Simulation summary

[HSE06 on r²SCAN geometries] amorphous In-Ga-Zn oxide (In:Ga:Zn = 1:3:6), O atom (bonded to 4 Zn; 3.52 Å from the defect) at interstitial H (charge -1; as a hydroxyl; nearest metals Zn at 2.4 Å, Zn at 2.5 Å, Zn at 2.6 Å, Ga at 2.6 Å and Zn at 3.0 Å) (remark: such values missed their lab check; a learned potential made the glass; metals trap two of the electrons, and in HSE06 such forms are almost never as stable as charge +1; includes a lasting rearrangement of the glass): C_Q(¹⁷O) = -2.20 MHz
[HSE06 on r²SCAN geometries] non-crystalline InGaZnO4 formed by cooling at 3 kelvin per picosecond, O atom (bonded to 1 In, 1 Ga and 1 Zn; to 1 In, 1 Ga and 2 Zn without the defect; 2.52 Å from the defect) at an O vacancy (charge +2; the missing O was bonded to 1 In, 1 Ga and 2 Zn; nearest metals Ga at 1.9 Å, In at 2.1 Å, Zn at 2.5 Å, Zn at 2.5 Å and In at 3.7 Å) (remark: such values missed their lab check; a learned potential made the glass): C_Q(¹⁷O) = 3.14 MHz
[LAK on r²SCAN geometries] amorphous oxide with a metal composition of In:Ga:Zn = 2:1:1, O atom (bonded to 1 In and 2 Ga; 2.80 Å from the defect) at an O vacancy holding one H (charge -1; as H on metal; the missing O was bonded to 1 Ga and 2 Zn; nearest metals Zn at 1.6 Å, Ga at 1.6 Å, Zn at 2.2 Å, Zn at 2.6 Å and In at 3.3 Å) (remark: such values missed their lab check; a learned potential made the glass; the structure isn't a minimum in HSE06; it may ionize in a larger cell; metals trap two of the electrons, and in HSE06 such forms are almost never as stable as charge +1): C_Q(¹⁷O) = 4.90 MHz
[LAK on r²SCAN geometries] a-In-Ga-O (cation ratio In:Ga = 3:1), O atom (bonded to 2 In and 1 Ga; 3.91 Å from the defect) at interstitial H (charge -1; as H on metal; nearest metals In at 1.8 Å, In at 2.0 Å, Ga at 3.3 Å, Ga at 3.4 Å and Ga at 3.5 Å) (remark: such values missed their lab check; a learned potential made the glass; usually not the lowest form at this charge; includes a lasting rearrangement of the glass): C_Q(¹⁷O) = 4.79 MHz